| formula | functional | closest Pt contact distance at the base of the step [Å] | Bader partial charge at the base of the step [e] | magnitude of the Hirshfeld spin moment at the step's foot [μB] |
|---|---|---|---|---|
| Mn adatom at a close-packed Pt(100) step | r²SCAN+rVV10 | 2.58 | 1.00 | 4.47 |